Simulation summary

N on Ge's site near the interface of pseudomorphic Si0.5Ge0.5 on Si(001), 3.1 Å into the Si0.5Ge0.5 from interface 1
functional: TASK
remark: one site in one model; the same calculation in HSE06 missed its lab check
energy of the 0/-1 transition level relative to the valence-band edge of Si$_{0.5}$Ge$_{0.5}$: 0.26 eV

Ge vacancy near the SiO$_{2}$/Si$_{0.5}$Ge$_{0.5}$(001) interface (Si$_{0.5}$Ge$_{0.5}$ strained to Si), 9.1 Å into the Si0.5Ge0.5 from interface 2, at a site bonded to 2 Ge + 2 Si
functional: DFT-r2SCAN
remark: one site in one model; one charge is only metastable; a nearby site is lower; a lower state of another sort isn't counted; not converged with the cell's size; the same calculation in HSE06 missed its lab check
energy of the -2/-3 transition level relative to the valence-band edge of Si$_{0.5}$Ge$_{0.5}$: 0.77 eV